Computed values

rhombohedral CrVO3 (R3c, #161) by Boltzmann equation in r²SCAN+U (remark: without scattering by spins) → ratio of maximum to minimum directional lattice thermal conductivity at 300 K from the Boltzmann transport equation with r2SCAN+U 1.10, κ_lat along the lowest-conductivity axis (T = 300 K, BTE, r²SCAN+U) 28.04 W/m-K, mean phonon thermal conductivity κph at 300 K calculated using r2SCAN with a Hubbard U correction 28.97 W/m-K
monoclinic Ba2Cu(AsO4)2 (C2/m, #12) by Boltzmann equation in r²SCAN+U (remark: without scattering by spins) → ratio of maximum to minimum directional lattice thermal conductivity at 300 K from the Boltzmann transport equation with r2SCAN+U 1.28, κ_lat along the lowest-conductivity axis (T = 300 K, BTE, r²SCAN+U) 1.99 W/m-K, mean phonon thermal conductivity κph at 300 K calculated using r2SCAN with a Hubbard U correction 2.27 W/m-K
sarcopside-type Ni3(PO4)2 (P21/c) by Boltzmann equation in r²SCAN+U (remark: without scattering by spins) → ratio of maximum to minimum directional lattice thermal conductivity at 300 K from the Boltzmann transport equation with r2SCAN+U 1.68, κ_lat along the lowest-conductivity axis (T = 300 K, BTE, r²SCAN+U) 6.10 W/m-K, r2SCAN+U BTE lattice thermal conductivity κ_lat at 300 K, averaged over x, y and z 8.43 W/m-K, orientationally averaged lattice contribution to the thermal conductivity for a crystallite size of 20 nm at 300 K (DFT+U, r2SCAN functional) 3.1 W/m-K
triclinic AgCrO4 (P-1, #2) by Boltzmann equation in r²SCAN+U (remark: without scattering by spins) → ratio of maximum to minimum directional lattice thermal conductivity at 300 K from the Boltzmann transport equation with r2SCAN+U 4.63, κ_lat along the lowest-conductivity axis (T = 300 K, BTE, r²SCAN+U) 0.80 W/m-K, r2SCAN+U BTE lattice thermal conductivity κ_lat at 300 K, averaged over x, y and z 2.43 W/m-K, orientationally averaged lattice contribution to the thermal conductivity for a crystallite size of 20 nm at 300 K (DFT+U, r2SCAN functional) 1.55 W/m-K
monoclinic Co(VO)2(PO4)2 (P21/c, #14) by Boltzmann equation in r²SCAN+U (remark: without scattering by spins) → ratio of maximum to minimum directional lattice thermal conductivity at 300 K from the Boltzmann transport equation with r2SCAN+U 1.64, κ_lat along the lowest-conductivity axis (T = 300 K, BTE, r²SCAN+U) 4.18 W/m-K, r2SCAN+U BTE lattice thermal conductivity κ_lat at 300 K, averaged over x, y and z 5.37 W/m-K, orientationally averaged lattice contribution to the thermal conductivity for a crystallite size of 20 nm at 300 K (DFT+U, r2SCAN functional) 2.44 W/m-K
rhombohedral YCr(BO3)2 (R-3, #148) by Boltzmann equation in r²SCAN+U (remark: without scattering by spins) → ratio of maximum to minimum directional lattice thermal conductivity at 300 K from the Boltzmann transport equation with r2SCAN+U 1.21, κ_lat along the lowest-conductivity axis (T = 300 K, BTE, r²SCAN+U) 10.68 W/m-K, mean phonon thermal conductivity κph at 300 K calculated using r2SCAN with a Hubbard U correction 12.19 W/m-K
hexagonal Ra2CrNbO6 (P63/mmc, #194) by Boltzmann equation in r²SCAN+U (remark: without scattering by spins) → ratio of maximum to minimum directional lattice thermal conductivity at 300 K from the Boltzmann transport equation with r2SCAN+U 1.07, κ_lat along the lowest-conductivity axis (T = 300 K, BTE, r²SCAN+U) 4.41 W/m-K, mean phonon thermal conductivity κph at 300 K calculated using r2SCAN with a Hubbard U correction 4.52 W/m-K
Bi2MgMnO6 (R3) by Boltzmann equation in r²SCAN+U (remark: without scattering by spins) → ratio of maximum to minimum directional lattice thermal conductivity at 300 K from the Boltzmann transport equation with r2SCAN+U 1.01, κ_lat along the lowest-conductivity axis (T = 300 K, BTE, r²SCAN+U) 3.76 W/m-K, r2SCAN+U BTE lattice thermal conductivity κ_lat at 300 K, averaged over x, y and z 3.78 W/m-K, orientationally averaged lattice contribution to the thermal conductivity for a crystallite size of 50 nm at 300 K (DFT+U, r2SCAN functional) 2.1 W/m-K